First-principles data

DFT-r2SCAN gives cubic AlNbTa6 (space group Pm-3, #200) an intraband plasma frequency of 3.02 eV, a Fermi velocity vF (rms) of 2.90 ×10⁵ m/s and a resistivity–mean free path product (ρλ) of 16.9 ×10⁻¹⁶ Ω m².